Formula	Space group	Functional	Result
Ag4Zn5Al2	P2/m	r2SCAN	smallest zinc–zinc separation d_min 2.54 Å; shortest Zn–Al distance 2.62 Å; shortest Ag–Al distance 2.72 Å; shortest Ag–Zn distance 2.78 Å
RbTlIrCl6	No. 149	r2SCAN+rVV10	cell volume per atom 31.0 Å³/atom
La2Pt3GaSn4	No. 115	r2SCAN	average Bader volume of La 23.4 Å³; average Bader volume of Pt 26.5 Å³; average Bader volume of Ga 19.4 Å³; average Bader volume of Sn 21.0 Å³
AgBiO2	No. 11	r2SCAN+rVV10	average net Bader charge per Ag atom 0.53 e; average net Bader charge per Bi atom 1.82 e; average net Bader charge per O atom -1.18 e